DFT results

PBE+SOC predicts that an atomically thin sheet of AsSbSTe2 (-1% biaxial strain in its plane) has an ionization potential (IP) of 4.79 eV.

DFT-PBE predicts that a sheet of CoCl2 (+3.6% biaxial strain in its plane) has an ionization potential (IP) of 6.48 eV.